DFT results

HSE06 gives Mg4Te3S (Cm) a volume of 30.6 Å³ per atom.
GFN1-xTB (tight binding) predicts that Ag$_5$BrI$_4$ (#139) (+2% (110) biaxial strain, out-of-plane dimension fixed) has a theoretical smallest direct gap of 2.617 eV.